First-principles data

Compound  System  Theory  Remark  Calcium–silicon separation (2 closest Si atoms neighbouring Ca or its initial position) [angstrom]  k_stretch(Ca–Si) for the 2 nearest Si neighbouring Ca or its starting site [eV/Å²]  Calcium–carbon separation (2 closest C atoms neighbouring Ca or its initial position) [angstrom]  k_stretch(Ca–C) for the 2 nearest C neighbouring Ca or its starting site [eV/Å²]  d(Ca–C) for the 3rd–4th closest C atoms among the neighbours of Ca and of its original site [angstrom]  Stretching constant k(Ca–C) for the 3rd–4th nearest C among atoms neighboring Ca or its starting site [eV/Å²]
4H-CSi  Ca replacing C (CaC), 4H polytype, hexagonal C site, charge state +2, Ca relaxed off-center  PBEsol  rough, as its electronic state depends on the k-points  2.36  12.4  2.49  2.5  2.54  1.9